* ordered SnS₀.₃₇₅Se₀.₅Te₀.₁₂₅ (P4/mmm, tetragonal): SCAN+rVV10 volume 26.5 Å^3/atom